Computed values

[LAK with a full core hole on r²SCAN geometries] amorphous In-Zn oxide (In:Zn = 5:1), O atom (of a hydroxyl; neighbours Zn at 2.01 Å (which has 4 O), In at 2.17 Å (5 O); H at 0.968 Å; 0.97 Å from the defect) at interstitial H (charge +1; as a hydroxyl; nearest metals Zn at 2.4 Å, In at 2.7 Å, In at 2.8 Å, In at 3.0 Å and In at 3.5 Å) (remark: such values missed their lab check; a learned potential made the glass): shift of the onset of the O K-edge absorption (relative to the same atom without the defect) = 2.15 eV, shift of the centroid of the O K-edge absorption (relative to the same atom without the defect) = 0.79 eV
[LAK with a full core hole on r²SCAN geometries] amorphous phase of In-Ga-Zn-O with 3:2:1 cation stoichiometry, O atom (neighbours Zn at 1.86 Å (which has 4 O), In at 2.07 Å (5 O), In at 2.09 Å (5 O); 1.98 Å from the defect) at an O vacancy (charge +2; the missing O was bonded to 2 In, 1 Ga and 1 Zn; nearest metals In at 2.5 Å, Zn at 2.5 Å, In at 2.6 Å, Ga at 3.1 Å and Ga at 3.1 Å) (remark: such values missed their lab check; a learned potential made the glass): shift of the onset of the O K-edge absorption (relative to the same atom without the defect) = -0.31 eV, shift of the centroid of the O K-edge absorption (relative to the same atom without the defect) = 0.00 eV